Calculated properties

Calculations on a Ga atom (bonded to 4 O; 3.77 Å from the defect) at an O vacancy (charge 0; the missing O was bonded to 2 Ga and 1 Zn; nearest metals Ga at 1.7 Å, Ga at 1.7 Å, Zn at 2.8 Å, Ga at 3.2 Å and Ga at 3.3 Å) in amorphous In-Ga-Zn-O (In:Ga:Zn = 1:3:2) with r2SCAN (remark: such values missed their lab check; a learned potential made the glass) yield a C_Q(⁷¹Ga) of -7.1 MHz and a quadrupole asymmetry parameter η of 0.73. With PBE0-D3(BJ)//ωB97X-D3(BJ) (ωB97X-V for some structures), we obtain for the protonolysis reaction RuCl2(CO)3(g) + CH3OH(g) → Ru(CH3O)Cl(CO)3(g) + HCl(g) (remark: the same calculation in ωB97M-V missed its lab check on activation energies; the saddle lies below the separated products) an enthalpy of activation at 298 K (singlet pathway, from separated reactants) of 28.8 kJ mol⁻¹. Calculations on the aqueous oxidation of the Si-Si bond of Si(OH)3-Si(SiH3)2GeH3 (a cluster model of SiGe) by H2O2 (3 further explicit waters, etchant at 1 mol/L, multistep oxidation) with ωB97M-V/SMD//B3LYP-D4 (remark: this method missed its lab check; in ωB97M-V/SMD it lies below a neighboring minimum, so is no barrier from that side) yield a ΔG‡(TS1) vs. separated reactants (Si–O formation + H transfer, 25 °C) of 69.6 kJ mol⁻¹. With PBEsol ΔSCF on HSE06 geometries, we obtain for a Si atom (bonded to 3 O at 1.60 to 1.62 Å and 1 Sb at 2.63 Å; bonded to the added Sb; 0.1 Å into the Si from the interface) at a Si dangling bond (backed by three Si, a model of the Pb1 centre) with Sb in place of the Si (charge 0; 0.3 Å into the Si from the interface) in a stack of SiO2 on Si(001) (remark: atoms' shifts narrowly missed their lab check; one small model of the interface; the frozen core made Si's shifts 12% too large in test molecules) a XPS binding-energy shift of Si 2p from the same atom's defect-free value of 0.00 eV, a Si 2p binding-energy shift excluding final-state screening, vs. the same atom with no defect of 0.16 eV and a final-state contribution to the Si 2p core-level shift relative to the same atom without the defect of -0.16 eV. With HSE06, we obtain for Zn-on-Hf substitutional defect near the amorphous HfO2/amorphous InGa3Zn2O8 heterointerface (0.1 Å into the amorphous InGa3Zn2O8 from interface 1, at a site bonded to 6 O, Fermi level at the VBM of amorphous InGa3Zn2O8, against hcp Zn and hcp Hf) (remark: one site in one model; includes a wider rearrangement of the stack; not converged with the cell's size; its depth differs with its charge; a hybrid's energy for a metal is a doubtful reference; not checked against measurements) a ΔHf (q = -2) of 11.95 eV. With r2SCAN-D4/SMD//B3LYP-D4, we obtain for the aqueous cleavage of the Si-Si bond of SiH(OH)-Si on an edge of a ten-atom cage cut from silicon and capped with H, as on a (100) face (a cluster model of silicon) by HF2⁻ with NH4⁺ (3 further explicit waters, etchant at 1 mol/L, its parts already together, associative path) (remark: this method missed its lab check) an overall free-energy barrier ΔG‡ (25 °C, largest climb from the reactants or any earlier minimum) of 62.7 kJ mol⁻¹ and a log10 of the Eyring rate constant per bond (s⁻¹) at 25 °C and 1 M preassociated etchant of 1.8. With harmonic transition-state theory on RPBE//rev-vdW-DF2, we obtain for the reaction SiH2I2* → SiH2I* + I* on Si-terminated IrSi(011) (axes b < a < c) precovered with 2.5 CH2CHCH2 per nm² (in-plane cell area 1.57 nm²) (remark: any barrier to entering the layer is left out; the saddle is mainly another motion than the bond's breaking) a log10(reaction probability per collision from the gas) at 300 °C, site blocking by the layer ignored of -22.2. With HSE06 on r2SCAN geometries, we obtain for an O atom (bonded to 2 Ga and 2 Zn; 3.91 Å from the defect) at an O vacancy (charge +2; the missing O was bonded to 1 Ga and 2 Zn; nearest metals Zn at 1.8 Å, Ga at 1.9 Å, Zn at 2.2 Å, Ga at 3.1 Å and Zn at 3.4 Å) in amorphous Ga-Zn oxide (Ga:Zn = 1:2) (remark: such values missed their lab check; a learned potential made the glass; includes a lasting rearrangement of the glass) an electric quadrupole coupling constant C_Q of the O-17 nucleus of -2.89 MHz. With r2SCAN, we obtain for an O atom (bonded to 1 In and 3 Zn; 2.88 Å from the defect) at an O vacancy holding one H (charge +1; as H on metal; the missing O was bonded to 1 In, 1 Ga and 2 Zn; nearest metals Zn at 1.8 Å, Zn at 1.9 Å, In at 2.2 Å, Ga at 2.3 Å and Zn at 3.4 Å) in amorphous In-Ga-Zn-O (In:Ga:Zn = 2:1:3) (remark: such values missed their lab check; a learned potential made the glass) an electric quadrupole coupling constant C_Q of the O-17 nucleus of 1.72 MHz and a quadrupole asymmetry parameter η of 0.33. With r2SCAN with a full core hole, we obtain for an O atom (neighbours Ga at 1.82 Å (which has 4 O), Ga at 1.84 Å (4 O), Ga at 1.98 Å (5 O)) in amorphous gallium zinc oxide with an atomic Ga:Zn ratio of 5:1 (quenched structure 1, no defects, broadening of 1 eV, energy axis shifted so the ZnO peak matches experiment) (remark: not checked against measurements; a learned potential made the glass) a X-ray absorption cross-section σ at O K-edge peak 1 of 4 of 1.02 Mb, a X-ray absorption cross-section σ at the 2nd of 4 O K-edge peaks of 0.94 Mb, an absolute height of the 3rd of 4 oxygen K-edge absorption peaks of 0.97 Mb and an oxygen K-edge X-ray absorption cross section at peak 4 of 4 of 0.78 Mb. With binary-encounter-Bethe (BEB) theory on G0W0 levels//ωB97X-D3(BJ), we obtain for gaseous Mo(NtBu)2(OH)2 (name: bis(tert-butylimido)dihydroxomolybdenum) (remark: not checked against measurements) a 70 eV total electron ionisation (EI) cross-section of 37.0 Å², a 100 eV total electron ionisation (EI) cross-section of 36.2 Å², a 200 eV total electron ionisation (EI) cross-section of 29.1 Å², a 500 eV total electron ionisation (EI) cross-section of 17.2 Å² and a 1000 eV total electron ionisation (EI) cross-section of 10.5 Å². Calculations on SiH(CH3)3* → Si(CH3)3* + H* on Cp-precovered Mo(110) (2.3 Cp/nm²) (in-plane cell area 1.75 nm²) with harmonic transition-state theory on optB88-vdW//rev-vdW-DF2 (remark: the same calculation in rev-vdW-DF2 missed its lab check on clean surfaces' barriers; any barrier to entering the layer is left out; may be too fast, as any rise to the separated fragments isn't counted) yield a log10(reaction probability per collision from the gas) at 300 °C, site blocking by the layer ignored of 0.0. Calculations on the reaction of H3O⁺(aq) with the CdSe model cluster Cd(OH)(H2O)2-SeH that hydrolyzes the Cd–Se bond (1 M etchant, +3 explicit H2O, hydrolytic cleavage) with LC-ωPBE-D3(BJ)/SMD//B3LYP-D4 (remark: this method missed its lab check; a structure keeps a stray imaginary mode; includes the metal's uptake of water; the metal may hold too few waters) yield a Gibbs energy of the transition state relative to the separated reactants (2 Cd-O bonds form and Cd-Se breaks, 25 °C) of 2.2 kJ/mol. Calculations on a Ti atom (in Br2Ti; bonded to 2 Br, and to 2 O of the surface) of the adsorbed product of the step O-H* + O-TiBr3* → (O)2TiBr2* + HBr (earlier: TiBr4 binds at O-H and loses Br as HBr) on hydroxylated (001) surface of anatase TiO2 with 4.7 terminal OH groups per nm² (at a coverage of 0.78/nm²) with PBEsol ΔSCF on r2SCAN+rVV10 geometries (remark: its lab check passed, but had no case like this; the real surface's full reconstruction is left out; the product may have lower forms; less sure for a transition metal in a compound) yield a ΔBE(Ti 2p3/2) vs. the substrate peak of -0.54 eV. Calculations on the Ir(i) defect in quartz (silica) (space group P3221) (charge +3, atom: Si with 4 O at 1.56 to 1.71 Å, 2.8 Å from the defect) with r2SCAN yield a ground-state q_Bader(Si) of 3.22 e and a defect-induced change in the Bader charge on silicon of -0.01 e. With RPBE + harmonic transition-state theory on rescaled rev-vdW-DF2 geometries and vibrations, we obtain for inward diffusion of Si at the Ir(111) surface (1.7 Si atoms/nm², from its most stable site on the surface to that 2.15 to 4.3 Å deep) (remark: not checked against measurements; the saddle leads to a state with a displaced host atom) a log10 of the rate coefficient in 1/s at 200 °C of -34.1, a log10 of the rate coefficient in 1/s at 300 °C of -26.0 and a log10 of the rate coefficient in 1/s at 400 °C of -20.3. Calculations on a surface Si atom (bonded to Si and 2 Ge, and to In of the adsorbate; 0.4 Å below the adsorbate-free surface's top heavy atom) beside reacted InMe3 (split into CH3In (on Ge and Si), CH3 (on Ge) and CH3 (on Si)) on clean p(2×2)-reconstructed Si0.5Ge0.5(100) surface with asymmetric dimers (at a coverage of 0.82/nm²) with PBEsol ΔSCF on r2SCAN+rVV10 geometries (remark: its lab check passed, but had no case like this; one random arrangement of the alloy; other products may be lower) yield a Si 2p3/2 BE (vs. E_vac of the adsorbate-free surface, one-point calibration to experiment) of 104.21 eV and a ΔBE(Si 2p3/2) vs. the substrate peak of -0.08 eV. Calculations on the reaction BCl3(g) → BCl2* + Cl* (dissociative adsorption) at the two atoms of one dimer (bare Ge and bare Ge) on otherwise chlorine-covered germanium (001)-(2×1) surface (A = 2.56 nm² per surface cell) with transition-state theory on RPBE//r2SCAN+rVV10 (remark: r2SCAN+rVV10 missed its lab check on barriers; a barrierless path may exist) yield a log10(rate/s⁻¹) per free site from the gas at 1 Torr, 300 °C of -3.9, a log10(rate/s⁻¹) per free site from the gas at 1 Torr, 400 °C of -3.1 and a log10(rate/s⁻¹) per free site from the gas at 1 Torr, 500 °C of -2.5. With r2SCAN+rVV10, we obtain for the reaction Hf* + dmpe(g) → Hf(dmpe)* (dmpe = 1,2-bis(dimethylphosphino)ethane) at a top Hf atom (originally bonded to 4 O and 3 Cl) on chlorine-terminated m-HfO2(-111) with a Cl surface density of 9.2 nm⁻² (surface area of 1.31 nm² per cell) (remark: not checked against measurements; includes the strain of a crowded layer; may include a rearrangement of the surface) a reaction energy of the ligand's uptake of -2.21 eV. With RPBE, we obtain for a H monomer on Zr(0001) (remark: not checked against measurements; the program warned about an electronic state; the slab's magnetism may be an artefact) an adsorption energy relative to the free atom (negative = bound) of -3.236 eV. With r2SCAN+rVV10//rev-vdW-DF2, we obtain for the reaction Mo((CH3)3CN)2(N(CH3)2)2(g) + 8/3 SiH3Cl(g) → MoSi2(s) + 2/3 SiCl4(g) + 2 CH3C(CH2)CH3(g) + 2 CH3NCH2(g) + 6 H2(g) + N2(g) (remark: this method missed its lab check, putting depositions too far uphill) an electronic reaction energy ΔEr of 2.42 eV, a ΔG_rxn (200 °C, each gas at 1 bar) of -3.41 eV, a ΔG_rxn (300 °C, each gas at 1 bar) of -4.44 eV and a ΔG_rxn (400 °C, each gas at 1 bar) of -5.49 eV. Calculations on a Si atom (in a molecule with no bond to the surface; bonded to N and 3 C; one of 2 alike) of intact adsorbed SiMe3(NHSiMe3) on NH2/NH-terminated a-Si3N4 (4.3 NH2 nm⁻², 4.3 NH nm⁻²) (at a coverage of 0.86/nm²) with HSE06 ΔSCF on r2SCAN+rVV10 geometries (remark: its lab check passed, but had no case like this; one small patch, and a learned potential made the glass; the surface is metastable, as it has a lower form) yield a Si 2p3/2 BE (vs. E_vac of the adsorbate-free surface, one-point calibration to experiment) of 104.42 eV and a ΔBE(Si 2p3/2) vs. the substrate peak of -0.85 eV. Calculations on a Ga atom (bonded to 5 O at 1.86 to 2.01 Å) in amorphous Ga2O3 (a-Ga2O3) (defect-free, melt-quenched sample 5) with HSE06 on r2SCAN geometries (remark: such values missed their lab check; a learned potential made the glass) yield a C_Q(⁷¹Ga) of 18.1 MHz. Calculations on the Br(i) defect in Al1 Os1 (space group Pm-3m) (most stable position, Br coordination: 2 Al + 4 Os) with r2SCAN yield a net Bader charge of bromine of -0.76 e and a Bader atomic volume of bromine of 15.2 Å3. With HSE06, we obtain for the B(O) defect in B-tantalum pentoxide (8f site, CN = 2 (Ta), mean bond length 1.92 Å, with elemental-phase reservoirs) (remark: not checked against measurements) an E_f(q = +3, EF = E_VBM) of -4.80 eV. With r2SCAN, we obtain for an oxygen vacancy (V_O) in the vicinity of the β-Ga2O3(-201)/amorphous SiO2 interface (6.1 Å into the β-Ga2O3 from interface 1, total charge 0, reaction: the O vacancy + H2 → 2 H on its cations) (remark: one path at one site in one model; the H2 is bound to the site; not checked against measurements) an ETS − EFS of 1.63 eV. With r2SCAN+rVV10, we obtain for clean GaAs(110) with adsorbed B2H6 (non-dissociative adsorption, θ = 0.74 nm⁻²) an adsorption-induced deformation energy of the surface of 0.01 eV, an adsorbate contribution to the deformation energy of 0.02 eV, an adsorbate-surface interaction energy relative to the deformed fragments of -0.37 eV and a non-local van der Waals contribution to the adsorption energy of -0.17 eV. Calculations on an In atom (bonded to 6 O; 3.66 Å from the defect) at interstitial H (charge -1; as a hydroxyl; nearest metals Zn at 2.2 Å, Ga at 2.2 Å, In at 2.7 Å, Zn at 2.8 Å and Ga at 3.1 Å) in amorphous In-Ga-Zn-O (In:Ga:Zn = 1:2:1) with r2SCAN (remark: not checked against measurements; a learned potential made the glass; metals trap two of the electrons, and in HSE06 such forms are almost never as stable as charge +1; without the cell's charged background, about 0.2 eV higher per unit of positive charge; with the core hole its sign may differ) yield an initial-state ΔBE(In 1s) vs. the In mean in the defect-free film of 0.04 eV and an initial-state indium 1s core-electron binding energy minus that of the same atom without the defect of 0.16 eV. Calculations on F⁻-mediated splitting of Si(GeH3)(OH)2-GeH3 (SiGe model cluster) at its Si–Ge bond under aqueous conditions (microsolvated by 4 extra waters, 1 mol/L etchant, associative route) with ωB97M-V/SMD//B3LYP-D4 (remark: this method missed its lab check) yield a ΔGRC relative to isolated reactants (T = 25 °C) of 11.6 kJ mol⁻¹, a G(TS1) − G(separated reactants) for Si–F formation at 25 °C of 29.9 kJ mol⁻¹, a free-energy difference at 25 °C (first intermediate, an adduct, minus separated reactants) of 17.5 kJ mol⁻¹, a Gibbs free energy change ΔG on going from the separated reactants to the second TS (Si–Ge scission) at 25 °C of 23.2 kJ mol⁻¹, a G(INT2) − G(separated reactants) at 25 °C (bond broken, new group on the center) of -1.0 kJ mol⁻¹ and a Gibbs free energy of TS3 (H transfer) relative to the separated reactants at 25 °C of 14.5 kJ mol⁻¹. Calculations on a C atom (in CH3In; bonded to 3 H and In) of reacted InMe3 (split into CH3In (on Co and Si), CH3 (on Co and Si) and CH3 (on Si)) on pristine CoSi2(111) terminated by a complete Si–Co–Si triple layer (at a coverage of 0.91/nm²) with PBEsol ΔSCF on r2SCAN+rVV10 geometries (remark: its lab check passed, but had no case like this; other products may be lower) yield a C 1s BE (vs. EF, one-point calibration to experiment) of 283.73 eV. With rev-vdW-DF2//r2SCAN+rVV10, we obtain for the reaction Cu(PMe3)2* + I* → Cu vacancy + CuI(PMe3)2(g) at a top Cu atom (originally bonded to 3 I) on (110) surface of CuI (surface area of 1.52 nm² per cell) (remark: not checked against measurements; includes a rearrangement of the surface; the vacancy's form may be peculiar to r2SCAN+rVV10) an energy change on desorption of the etch product of 2.28 eV. Calculations on the Mg(Si)–Sc(Si) complex in 4H-silicon carbide (space group P63mc) (4H polytype, charge +1, spin 2, on the hexagonal site of Si and the quasi-cubic site of Si, about Cs symmetry, nucleus: Sc with 5 C at 2.09 to 2.87 Å, part of the defect, 2.16 Å from the atom with the most spin) with HSE06 (remark: transition-metal guests' couplings missed their lab check; the ground state is unsure) yield a ⁴⁵Sc principal hyperfine coupling constant (smallest in magnitude) of 15.2 MHz, an eigenvalue of the hyperfine matrix A(⁴⁵Sc) with the middle absolute value of 19.2 MHz, a scandium-45 principal hyperfine parameter of greatest magnitude of 40.5 MHz and a core spin-polarisation part of the isotropic HFCC of scandium-45 of -4.51 MHz.